Simulation summary

compound  symmetry  case  functional  minimum Ar-Ti distance [angstrom]  minimum Ar-N distance [angstrom]  distance from Ar to the nearest ideal Ti lattice site [angstrom]
Ti2N  P4_2/mnm  argon interstitial defect, most favorable position, Ar surrounded by 6 Ti and 6 N atoms  r²SCAN  2.29  2.57  1.78